First-principles data

formula, system, functional, remark, activation barrier [eV], reverse barrier (from the adsorbed products) [eV], "overall barrier (largest rise from any state to a later one, desorption included) [eV]"
α-cristobalite SiO2(101) with 4.9 single silanols per nm², "reaction O-Ta(NMe2)4* → O-TaH(NMe2)3* + MeN=CH2 (β-hydride elimination; following O-H* + Ta(NMe2)5 → O-Ta(NMe2)4* + HNMe2; the grafted Ta is bonded to one O of the surface), 1.63 nm² cell", RPBE//r2SCAN+rVV10, not checked against measurements; a lower path may exist; the saddle may be that of another motion, 1.82, 0.12, 1.82